First-principles data

With r2SCAN, we obtain for a substitutional In impurity at the C site (In(C)) in HfC (hafnium(IV) carbide) in #225 (remark: not checked against measurements) a solution energy of In relative to bulk In and diamond of 6.83 eV.

Calculations on H(ads) on CoSi(100) with Co/Si termination and 5.1 P(ads) per nm² already present (1.56 nm² cell) with RPBE//rev-vdW-DF2 (remark: the same calculation in rev-vdW-DF2 missed its lab check on clean surfaces; the clean surface's cell may differ in width) yield an adsorption energy relative to that on the clean surface (positive = destabilized) of 0.05 eV.

With LAK on r2SCAN geometries, we obtain for an In atom (bonded to 5 O and 1 H; to 6 O without the defect; 2.16 Å from the defect) at an O vacancy with one H 2.0 Å away (charge -1; as H on metal; the missing O was bonded to 3 In; the metals nearest to the vacant site are In at 1.7 Å, In at 1.7 Å, In at 2.2 Å, Ga at 3.6 Å and Ga at 3.6 Å) in amorphous In-Ga-Zn-O (In:Ga:Zn = 3:1:2) (remark: such values missed their lab check, which had only other elements; a learned potential made the glass; metals trap two of the electrons, and in HSE06 such forms are almost never as stable as charge +1) a ¹¹⁵In quadrupole coupling C_Q (eQV_zz/h) of -126 MHz.

Calculations on a Cl atom (bonded to Ga of the surface; accepting an H bond from N) of reacted SiMe3Cl (split into C3H9FSi (with F from the slab, with no bond to the surface) and Cl (on Ga)) on GaN(10-10), with one F on each top Ga and one H on each top N (coverage 1.01 per nm²) with PBEsol ΔSCF on r2SCAN+rVV10 geometries (remark: its lab check passed, but had no case like this; other products may be lower) yield a BE(Cl 2p3/2) relative to E_vac of the surface prior to adsorption (single-line experimental calibration) of 204.97 eV.

Calculations on gaseous WCl5(NEt2) (name: pentachloro(diethylamido)tungsten) with ωB97M-V//ωB97X-D3(BJ) yield an anion relaxation energy (E_relaxed − E_neutral geometry) of -0.20 eV.

Calculations on one additional Cl atom incorporated in an amorphous W2C matrix (in one cell, at the most stable site, with nearby atoms W 2.36, W 2.37, W 2.45, W 2.50 Å away, without zero-point energy) with r2SCAN (remark: not checked against measurements; a most stable site has a host atom moved to another place, and a lower one may have been missed; a learned potential made the glass) yield an incorporation energy per atom at the most stable site (Cl2 gas reference) of 1.68 eV.

Calculations on the splitting of surface-bound CH3CH(CH3)OH into surface-bound CH3CH(CH3)O and one hydrogen adatom on the silicon/titanium-terminated (131) face of C54 TiSi2 (a-axis shortest, c-axis longest) with RPBE//rev-vdW-DF2 (remark: not checked against measurements) yield a reaction energy relative to isolated adsorbed species, without coadsorbate interactions of -0.62 eV.

Calculations on a Zn atom (bonded to 4 O; 3.13 Å from the defect) at interstitial H (charge +1; as a hydroxyl; nearest metals Ga at 2.4 Å, Ga at 2.4 Å, Ga at 2.6 Å, Ga at 2.9 Å and Ga at 2.9 Å) in amorphous Ga-Zn oxide (Ga:Zn = 2:1) with LAK on r2SCAN geometries (remark: such values missed their lab check; a learned potential made the glass; includes a lasting rearrangement of the glass) yield a ⁶⁷Zn quadrupolar coupling constant C_Q of -36.0 MHz.

With r2SCAN with semicore states, we obtain for an O atom (bonded to 2 Ga and 2 Zn at 1.91 to 2.12 Å) in amorphous oxide of Ga and Zn in the atomic ratio 5:1 (defect-free, quenched sample 4) (remark: such values missed their lab check; a learned potential made the glass) a C_Q(¹⁷O) of -2.35 MHz.

Calculations on the short-circuited TiN(111)/Pca2_1-ZrO2(001)/TiN(111) heterostructure with each electrode terminated by its Ti plane (8 cation planes thick, rock-salt TiN strained to fit the film, abrupt single-domain model, polarization counted from cubic fluorite, with 1/2 O removed for each outermost cation at its top interface, at the bottom electrode) with LDA on r2SCAN+rVV10 geometries (remark: the same calculation in r2SCAN+rVV10 missed its lab check; a band edge is near the Fermi level in r2SCAN+rVV10, so carriers may spill into the film; electrons in the film probably pin an interface's barrier; includes any change in the interface's bonding) yield a Δφ_Bn on switching P from pointing toward the electrode to pointing away from it of 0.18 eV.

Calculations on atomic Mo on a single PtSe2 sheet (1T polytype, isolated adatom) with rev-vdW-DF2 (remark: the same calculation in r2SCAN+rVV10 missed its lab check on metal adatoms; the adatom is metastable, as it's lower once it enters or rearranges the surface) yield an adsorption energy relative to the free atom (negative = bound) of -3.278 eV.

With harmonic transition-state theory on optB88-vdW//rev-vdW-DF2, we obtain for the reaction Ir(MeCp)(chd)* + O* → Ir(cyclo[CH2CHCHCHCHCH])(MeCp)* + OH* on Ir(211) precovered with 7.7 O per nm² (1.82 nm² cell, chd: 1,3-cyclohexadiene) (remark: the same calculation in rev-vdW-DF2 missed its lab check on clean surfaces' barriers; an adsorbate's ring lies on the surface, and has nearly left its metal; an adsorbed state may be short-lived; the barrier may be far too high, as the path may not begin at the reactant's lowest pose; may be too fast, as any rise to the separated fragments isn't counted) a log10 of the forward rate constant in site⁻¹ s⁻¹ at 200 °C and unit coverages of -4.7, a log10 of the forward rate constant in site⁻¹ s⁻¹ at 300 °C and unit coverages of -1.9 and a log10 of the forward rate constant in site⁻¹ s⁻¹ at 400 °C and unit coverages of 0.1.

With r2SCAN with HSE06 band edges + a polaron self-interaction correction, we obtain for K on Zn's site in MgZn7Se8 in F-43m (an ordered alloy, on the 4b site with 4 Se neighbours at a mean 2.47 Å) (remark: may be too deep; the host's gap may be too narrow; this method missed its lab check) an acceptor ionization energy (1−/0) of 0.78 eV and a transition level ε(1−/0) measured down from the CBM of 1.72 eV.

With r2SCAN+rVV10, we obtain for a shorted capacitor of wurtzite Al0.67Sc0.33N (0001) between Mo(110) electrodes (8 cation planes thick, ordered alloy with zigzag chains of the rarer cation, bcc Mo strained to fit the film, single domain, with Si in place of all the outermost cations at its top interface, polarized away from the top interface, planes counted from the interface that the polarization points away from) (remark: not checked against measurements; an interface reacted) a cation–anion polar displacement along the film normal in cation plane 1 of 0.29 Å, a cation–anion polar displacement along the film normal in cation plane 2 of 0.49 Å, a cation–anion polar displacement along the film normal in cation plane 3 of 0.52 Å, a cation–anion polar displacement along the film normal in cation plane 4 of 0.52 Å, a cation–anion polar displacement along the film normal in cation plane 5 of 0.52 Å and a cation–anion polar displacement along the film normal in cation plane 6 of 0.52 Å.

With r2SCAN-D4//ωB97X-D3(BJ), we obtain for the pre-reaction complex of the gas-phase protolysis VCl4 + (CH3)2NNH2 → V(CH3N(CH3)NH)Cl3 + HCl (doublet) (remark: not checked against measurements) an enthalpy minus the summed enthalpies of the isolated reactants, all at 298 K of -74.0 kJ mol⁻¹.

Calculations on heavily doped InGaZnO4 (R3m) in which 1.4×10²¹ tellurium atoms per cm³ replace 11.1% of the indium atoms (crystal with Ga and Zn in separate layers, periodic array of neutral dopants, at the undoped r2SCAN lattice, site symmetry m, no spin-orbit coupling) with LAK on r2SCAN geometries (remark: not checked against measurements; another form is close in energy, and other methods may prefer it) yield a Te p level centre in the conduction band, measured from the valence-band maximum of 5.21 eV, a bottom of the Te p level in the conduction band (above the valence band edge) of 4.32 eV, an upper bound of the Te p resonance in the conduction band above the VBM of 5.89 eV, a fractional occupation of the Te p level in the CB of 0.0 % and a share on Te of the Te p level in the conduction band of 32 %.

Calculations on an As dangling bond (backed by two Ga and one As) near the interface of Al2O3 on As-terminated GaAs(001) (1.6 Å into the GaAs from interface 2, the lower As-terminated (001) face of GaAs against Al2O3, total charge 0, reaction: As• + NH3 → As-NH2 + H) with r2SCAN + transition-state theory with a kT/h prefactor (remark: one path at one site in one model; the released atom ends up bonded, not free; an end point may not be fully relaxed; the bonds that change differ from those named; more than one step, with one saddle converged; not checked against measurements) yield a common logarithm of the zero-point-corrected back-reaction rate in s⁻¹ at 125 °C of 1.2 and a common logarithm of the zero-point-corrected back-reaction rate in s⁻¹ at 400 °C of 6.2.

With PBEsol, we obtain for Re_5 on clean monoclinic HfO2(-111) (unreacted with the surface) (remark: the same calculation in r2SCAN+rVV10 missed its lab check; the flat form isn't level) a total energy difference, heaped or upright configuration minus flat-lying configuration of -2.03 eV.

Calculations on a substitutional Sr impurity at the Al site (Sr(Al)) in w-aluminium nitride (net spin 3 μB at charge +2 and 2 μB at charge +1, in a metastable form at charge +1) with r2SCAN (remark: the spin is unsure; one charge would lose its carrier to a band; such energies were too low in their lab check) yield an E_em for electron capture at q = +2 (vertical, if radiative) of 4.70 eV and a vertical valence-band-to-defect transition energy, initial charge +2 of 0.21 eV.

With r2SCAN, we obtain for interstitial W in MgAl2O4 spinel in Fd-3m (remark: the spin is unsure; a lower state may be missing) a number of unpaired electrons in the +4 charge state of 2, a number of unpaired electrons in the +3 charge state of 3, a number of unpaired electrons in the +2 charge state of 2, a number of unpaired electrons in the +1 charge state of 1, a number of unpaired electrons in the 0 charge state of 0.0 and a number of unpaired electrons in the -1 charge state of 1.

With TASK, we obtain for interstitial Cu near the interface of Si4O5N2 on Si(001) (0.0 Å into the Si from interface 2, bonded to 1 H + 1 N + 1 O + 2 Si at charge +1) (remark: one site in one model; shallow levels aren't counted) a charge state stable for all Fermi levels in the Si band gap of 1 e.

With r2SCAN ΔSCF on r2SCAN+rVV10 geometries, we obtain for an O atom (in C10H10O3Y; bonded to O and C; one of 2 alike) of the adsorbed product of the step O-Y(C5H5)2* + O3 → O-Y(C5H5)(C5H5O3)* (earlier: YCp3 binds at O-H and loses Cp as CpH) on α-cristobalite SiO2 (101) with silanol number α_OH = 4.9 nm⁻² (single silanols) (coverage 0.61 per nm²) (remark: not checked against measurements; the product may have lower forms; less sure, as electrons probably drifted into a level that the hole pulls down) an O 1s binding energy shift relative to O bonded to O in gas-phase O3 of -2.95 eV and a final-state effect on the oxygen 1s core-level shift from oxygen bonded to another O atom in an isolated O3 molecule of -1.83 eV.

With LAK on r2SCAN geometries, we obtain for an O atom (bonded to 4 Zn; 3.94 Å from the defect) at interstitial H (charge -1; as a hydroxyl; nearest metals Zn at 2.5 Å, Zn at 2.6 Å, Ga at 2.6 Å, Zn at 2.7 Å and Zn at 3.0 Å) in amorphous In-Ga-Zn-O (In:Ga:Zn = 5:1:6) (remark: such values missed their lab check; a learned potential made the glass; it may ionize in a larger cell; metals trap two of the electrons, and in HSE06 such forms are almost never as stable as charge +1; includes a lasting rearrangement of the glass) a C_Q(¹⁷O) of -1.97 MHz.

Calculations on the gas-phase reaction Ru(tmm)(CO)2 + C6H5OH → RuH(OC6H5)(tmm)(CO)2 (second reactant: a molecular model of a phenolic hydroxyl; surface modeled: an oxidised carbon mask, or a resist; tmm: trimethylenemethane) with transition-state theory with Eckart tunneling on ωB97M-V//ωB97X-D3(BJ) (remark: not checked against measurements; in ωB97M-V at 300 °C it's limited by the product's own Gibbs energy, so only an upper bound; a species has a lower, rearranged form; a lower saddle may exist; needs a change of spin, so may be far slower; the path was sought to a higher form of the product, so it may be slower; a species is a high-lying triplet, not what would really form) yield a log10 of the high-pressure-limit rate constant (cm³ molecule⁻¹ s⁻¹) for the singlet pathway at 100 °C of -34.1, a log10 of the high-pressure-limit rate constant (cm³ molecule⁻¹ s⁻¹) for the singlet pathway at 200 °C of -29.9, a log10 of the high-pressure-limit rate constant (cm³ molecule⁻¹ s⁻¹) for the singlet pathway at 300 °C of -27.0 and a log10 of the high-pressure-limit rate constant (cm³ molecule⁻¹ s⁻¹) for the singlet pathway at 400 °C of -25.0.